tetragonal Au₄O₅Te (space group I-4m2)
functional: r2SCAN
density: 10.43 g/cm³
energy above competing phases: 142 meV/atom
cohesive energy: 3.30 eV/atom
states at Fermi level: 0.15 per eV per atom

monoclinic La₂TbScO₆ (space group P2₁/m), nonmagnetic calculation
functional: r2SCAN+U
density: 6.64 g/cm³

tetragonal YPd₁₅Sn₄ (space group P4/mmm)
functional: r2SCAN
density: 11.01 g/cm³
energy above competing phases: 2 meV/atom
cohesive energy: 4.49 eV/atom
states at Fermi level: 0.13 per eV per atom

orthorhombic CaRu₂O₅ (space group Immm)
functional: r2SCAN
density: 6.37 g/cm³
energy above competing phases: 288 meV/atom
cohesive energy: 5.07 eV/atom
states at Fermi level: 0.32 per eV per atom

monoclinic LaHfSbO₆ (space group P2₁/c)
functional: r2SCAN+rVV10
density: 7.41 g/cm³
energy above competing phases: 35 meV/atom
cohesive energy: 6.43 eV/atom

Cu5FeSc2Ga4O13 (space group P-6m2)
functional: r2SCAN+U
density: 5.48 g/cm³
energy above competing phases: 62 meV/atom

monoclinic BiAlSe₂F₄ (space group P2₁)
functional: r2SCAN+rVV10
density: 5.62 g/cm³
energy above competing phases: 135 meV/atom
cohesive energy: 4.26 eV/atom

tetragonal Na₄CdOF₄ (space group P4/mmm)
functional: r2SCAN
density: 3.99 g/cm³
energy above competing phases: 32 meV/atom
cohesive energy: 3.75 eV/atom

orthorhombic CuGaP (space group Pmm2), nonmagnetic calculation
functional: r2SCAN+rVV10
density: 5.33 g/cm³
cohesive energy: 3.88 eV/atom
states at Fermi level: 0.117 per eV per atom

rhombohedral ScGa₂N₃ (space group R3m)
functional: r2SCAN
density: 5.37 g/cm³
energy above competing phases: 139 meV/atom
cohesive energy: 5.04 eV/atom

triclinic AgCu₂SbO₄ (space group P-1)
functional: r2SCAN+rVV10
density: 6.33 g/cm³
energy above competing phases: 132 meV/atom
cohesive energy: 4.07 eV/atom
states at Fermi level: 0.12 per eV per atom

trigonal ScRe₂C₂ (space group P-3m1)
functional: r2SCAN
density: 12.76 g/cm³
energy above competing phases: 15 meV/atom
cohesive energy: 7.16 eV/atom
states at Fermi level: 0.15 per eV per atom

orthorhombic SrPtAs₂O₅ (space group Pnma)
functional: r2SCAN+rVV10
density: 6.30 g/cm³
energy above competing phases: 30 meV/atom
cohesive energy: 4.94 eV/atom

Y2PtSe4 (space group P21/c)
functional: r2SCAN+rVV10
density: 6.80 g/cm³
cohesive energy: 5.28 eV/atom

YMnO2(BO3) (space group P3c1)
functional: r2SCAN+U
density: 4.51 g/cm³
energy above competing phases: 38 meV/atom

P2O5 (space group Fdd2)
functional: r2SCAN
density: 2.67 g/cm³
energy above competing phases: 6 meV/atom
cohesive energy: 5.09 eV/atom
experiment: density 2900 kg/m³ (three-dimensional framework form); P4O10 (phase not stated): cohesive energy 6734.3 kJ/mol, or 4.9855 eV per atom (enthalpy of atomisation at 298 K)

FeMoF6 (space group P2/m)
functional: r2SCAN+U
density: 3.43 g/cm³
energy above competing phases: 29 meV/atom

trigonal Ti₄CO₂ (space group P-3m1)
functional: r2SCAN+rVV10
density: 5.15 g/cm³
energy above competing phases: 25 meV/atom
cohesive energy: 6.73 eV/atom
states at Fermi level: 0.36 per eV per atom

orthorhombic HfZr₂O₆ (space group Pbca)
functional: r2SCAN
density: 7.19 g/cm³
energy above competing phases: 10 meV/atom
cohesive energy: 7.62 eV/atom

orthorhombic SrCoMnN₂ (space group Cmcm)
functional: r2SCAN
density: 5.50 g/cm³
energy above competing phases: 211 meV/atom
cohesive energy: 4.33 eV/atom
states at Fermi level: 0.24 per eV per atom

orthorhombic MoF₄ (space group Fdd2)
functional: r2SCAN+U+rVV10
density: 4.27 g/cm³
energy above competing phases: 23 meV/atom

monoclinic RhInSb₂ (space group C2/c)
functional: r2SCAN+rVV10
density: 8.08 g/cm³
energy above competing phases: 65 meV/atom
cohesive energy: 3.87 eV/atom
states at Fermi level: 0.22 per eV per atom

triclinic Mg₂TiO₃(SeO₃) (space group P-1), nonmagnetic calculation
functional: r2SCAN+rVV10
density: 3.77 g/cm³
cohesive energy: 5.36 eV/atom

rhombohedral ordered Hg₀.₅Zn₀.₅Se (space group R3m)
functional: r2SCAN+rVV10
density: 6.89 g/cm³
energy above competing phases: 43 meV/atom
cohesive energy: 2.46 eV/atom